compound, symmetry, case, method, γ_surf [J m⁻²]
Ti3C, P-3m1, (10-16) surface, PBEsol, 2.11
(12-32)-oriented MoVTiN3 surface, R3, -, PBEsol, 3.22